Computed values

PBE0@PBE predicts that Mo<sub>2</sub>SeTe<sub>3</sub> (space group P3m1, trigonal) (at 4 GPa) has a calculated band gap of 1.4 eV.

GGA-PBEsol gives TiVSi<sub>4</sub> (space group Amm2, orthorhombic) (-1.5% uniaxial strain along [001]) an average DOS within approximately ±0.2 eV of the Fermi level of 0.530 states/eV per atom.

SevenNet-l3i5 (machine-learned potential) gives GaNi<sub>3</sub> (space group Pm-3m, cubic) a heat of formation of -0.3 eV atom⁻¹.

HSE06@PBE gives tetragonal CsAuCl3 perovskite (space group I4/mmm) (+2.4% uniaxial strain along [001], other dimensions held) a calculated smallest direct gap of 1.203 eV.

rev-vdW-DF2 predicts that MoReS<sub>2</sub>Se<sub>2</sub> (space group P-6m2, hexagonal) (+0.5% biaxial strain in the (0001) plane) has a V/N of 19 Å3/atom.

GGA-PBE predicts that MgHg<sub>3</sub>Ge<sub>2</sub>Se<sub>8</sub> (space group C2, monoclinic) has a calculated smallest direct gap of 0.562 eV.

GGA-PBEsol gives ZrPbS (space group P4/nmm, tetragonal) (at 1 GPa) (remark: doubtful) a density of states at the Fermi energy of 0.370 states/eV per atom.

GGA-PBE gives Li<sub>2</sub>BiNbO<sub>6</sub> (space group R3, rhombohedral) (-1% biaxial strain in the (10-10) plane) a unit-cell edge length c of 14.03 angstrom, a density of 6.077 g/cm³, an average distance from each atom to its closest neighbor of 1.974 angstrom, a distance from lithium to the closest atom in its first coordination shell of 1.965 angstrom, a maximum distance from Li to its first-shell neighbors of 2.274 angstrom and a strain component in the direction normal to (10-10) of 0.646 %.

rev-vdW-DF2 gives a 2D sheet of SnGeSe<sub>2</sub> a conduction-band effective mass of 0.21 m_e.

r²SCAN predicts that KLaZr<sub>2</sub>O<sub>6</sub> (space group I-42m, tetragonal) (+1.2% biaxial strain in the (001) plane) has a V/N of 14 Å3/atom.

GGA-PBE gives Ba<sub>2</sub>LaTaO<sub>6</sub> (space group C2/m, monoclinic) a calculated smallest direct gap of 3.702 eV.

MACE-MPA-0+D3(BJ) (machine-learned potential) predicts that PtSn3S5Se3 (space group Pm) (remark: without LO-TO splitting) has a highest optical phonon frequency at Γ of 319 cm⁻¹.